Computed values

Calculations on the (11$\bar{2}$6) Be$_3$AlN$_3$ surface in R3m, #160 with r2SCAN (remark: may be polar) yield a surface energy σ of 2.10 J m-2.